Q: What does DFT (r2SCAN) give for Ca2CeHfP4 (P2/m)?
A: The 5d orbital population per Ce atom (occupied states) is 2.4, the 4f orbital population per Ce atom (occupied states) is 1.0, the cerium 4f band centre (filled states only, valence band top at zero) is -0.81 eV, the 5d orbital population per Hf atom (occupied states) is 2.7, the 3p orbital population per P atom (occupied states) is 4.2 and the phosphorus 3p band centre (filled states only, valence band top at zero) is -1.88 eV.

Task: estimate the DFT (r2SCAN) result for HfV4Mo5 (P4/mmm).
Answer: 5d orbital population per Hf atom (occupied states) 3.0, occupied Hf 5d band centre relative to EF -1.92 eV, 3d orbital population per V atom (occupied states) 3.9, occupied V 3d band centre relative to EF -1.57 eV, 4d orbital population per Mo atom (occupied states) 5.4 and occupied Mo 4d band centre relative to EF -2.04 eV

Task: estimate the DFT (r2SCAN) result for MoPt12Ga3 (P4/mmm).
Answer: 4d orbital population per Mo atom (occupied states) 5.0, occupied Mo 4d band centre relative to EF -3.69 eV, 5d orbital population per Pt atom (occupied states) 8.9, occupied Pt 5d band centre relative to EF -3.67 eV, 4s orbital population per Ga atom (occupied states) 1.3 and occupied Ga 4s band centre relative to EF -7.05 eV

Q: What does r2SCAN+rVV10 give for C8H16HgMnN12S8 (I-4)?
A: The 2p orbital population per N atom (occupied states) is 4.0, the nitrogen 2p band centre (filled states only, valence band top at zero) is -5.53 eV, the 1s orbital population per H atom (occupied states) is 0.5, the hydrogen 1s band centre (filled states only, valence band top at zero) is -8.55 eV, the 3p orbital population per S atom (occupied states) is 4.4 and the sulfur 3p band centre (filled states only, valence band top at zero) is -2.21 eV.

Task: estimate the DFT (r2SCAN) result for Y3Co2Sn7 (Cmmm).
Answer: 4d orbital population per Y atom (occupied states) 2.2, occupied Y 4d band centre relative to EF -2.40 eV, 3d orbital population per Co atom (occupied states) 8.1, occupied Co 3d band centre relative to EF -1.60 eV, 5s orbital population per Sn atom (occupied states) 1.4 and occupied Sn 5s band centre relative to EF -7.67 eV

Task: estimate the r2SCAN+rVV10 result for BiAuO3 (Pnma).
Answer: 2p orbital population per O atom (occupied states) 4.9 and oxygen 2p band centre (filled states only, valence band top at zero) -3.22 eV

Q: What does DFT (r2SCAN) give for Hf2VGa2 (P4/mbm)?
A: The 5d orbital population per Hf atom (occupied states) is 3.1, the occupied Hf 5d band centre relative to EF is -2.16 eV, the 3d orbital population per V atom (occupied states) is 3.7, the occupied V 3d band centre relative to EF is -1.61 eV, the 4s orbital population per Ga atom (occupied states) is 1.0 and the occupied Ga 4s band centre relative to EF is -7.14 eV.

Q: What does DFT (r2SCAN) give for Ti5NbNi4 (P4/mmm)?
A: The 3d orbital population per Ti atom (occupied states) is 2.9, the occupied Ti 3d band centre relative to EF is -2.07 eV, the 4d orbital population per Nb atom (occupied states) is 4.5, the occupied Nb 4d band centre relative to EF is -1.90 eV, the 3d orbital population per Ni atom (occupied states) is 8.8 and the occupied Ni 3d band centre relative to EF is -2.47 eV.

Task: estimate the r2SCAN+rVV10 result for ilmenite-type TlSbO3.
Answer: 5p orbital population per Sb atom (occupied states) 1.1, antimony 5p band centre (filled states only, valence band top at zero) -5.31 eV, 2p orbital population per O atom (occupied states) 5.0 and oxygen 2p band centre (filled states only, valence band top at zero) -3.31 eV

Q: What does DFT (r2SCAN) give for LaVN3 (P1)?
A: The 2p orbital population per N atom (occupied states) is 3.9 and the nitrogen 2p band centre (filled states only, valence band top at zero) is -3.32 eV.

Q: What does DFT (r2SCAN) give for CoNi2PdAl4 (R-3m)?
A: The 3d orbital population per Co atom (occupied states) is 8.0, the occupied Co 3d band centre relative to EF is -2.24 eV, the 3d orbital population per Ni atom (occupied states) is 8.9, the occupied Ni 3d band centre relative to EF is -2.35 eV, the 4d orbital population per Pd atom (occupied states) is 9.4 and the occupied Pd 4d band centre relative to EF is -4.57 eV.

Q: What does DFT (r2SCAN) give for Fe2Co2NiIrAl2 (P-4m2)?
A: The 3d orbital population per Fe atom (occupied states) is 6.5, the occupied Fe 3d band centre relative to EF is -3.94 eV, the 3d orbital population per Co atom (occupied states) is 7.8, the occupied Co 3d band centre relative to EF is -2.73 eV, the 3d orbital population per Ni atom (occupied states) is 8.8 and the occupied Ni 3d band centre relative to EF is -2.89 eV.

Task: estimate the DFT (r2SCAN) result for Ni6In2AlSn3 (Pmm2).
Answer: 3d orbital population per Ni atom (occupied states) 8.9, occupied Ni 3d band centre relative to EF -2.11 eV, 5s orbital population per In atom (occupied states) 1.2, occupied In 5s band centre relative to EF -6.17 eV, 5p orbital population per In atom (occupied states) 2.3 and occupied In 5p band centre relative to EF -3.74 eV

Q: What does DFT (r2SCAN) give for Nb5VRh2 (P-4m2)?
A: The 4d orbital population per Nb atom (occupied states) is 4.2, the occupied Nb 4d band centre relative to EF is -2.28 eV, the 3d orbital population per V atom (occupied states) is 3.8, the occupied V 3d band centre relative to EF is -1.51 eV, the 4d orbital population per Rh atom (occupied states) is 8.1 and the occupied Rh 4d band centre relative to EF is -3.27 eV.

Task: estimate the DFT (r2SCAN) result for Cu3AuIn (Imma).
Answer: 5p orbital population per In atom (occupied states) 2.7 and occupied In 5p band centre relative to EF -3.86 eV

Task: estimate the DFT (r2SCAN) result for CoNiP (Pnma).
Answer: 3d orbital population per Co atom (occupied states) 8.0, occupied Co 3d band centre relative to EF -1.84 eV, 3d orbital population per Ni atom (occupied states) 8.8, occupied Ni 3d band centre relative to EF -2.98 eV, 3p orbital population per P atom (occupied states) 3.8 and occupied P 3p band centre relative to EF -6.05 eV